Within r2SCAN+U, triclinic CoV2O6 is found to have a mean phonon frequency (Co) of 206 cm-1, a mean phonon frequency (V) of 374 cm-1 and a mean phonon frequency (O) of 449 cm-1.

Within r2SCAN+U, CaSc2MoO6 [P1] is found to have a mean phonon frequency (Ca) of 235 cm-1, a mean phonon frequency (Sc) of 281 cm-1, a mean phonon frequency (Mo) of 232 cm-1 and a mean phonon frequency (O) of 420 cm-1.

Within r²SCAN, Ac2(CN2)S2 [C2/m] is found to have a mean phonon frequency (Ac) of 90 cm-1, a mean phonon frequency (C) of 846 cm-1, a mean phonon frequency (N) of 548 cm-1 and a mean phonon frequency (S) of 212 cm-1.

Within r2SCAN+rVV10, RbMnAs [P4/nmm] is found to have a mean phonon frequency (Rb) of 83 cm-1, a mean phonon frequency (Mn) of 161 cm-1 and a mean phonon frequency (As) of 144 cm-1.